formula  symmetry  system  method  remark  result  experiment
Bi2Sb2S3Se3  R3m  at 1 GPa  optB88-vdW  doubtful: the gap is so narrow that the bands may be inverted  effective mass of electrons 0.18 mₑ  -
NaCl-type potassium fluoride  -  -  PBE+D4  -  calculated bandgap 6.04 eV  band gap = 10.8 eV (rock salt, mostly low-temperature values)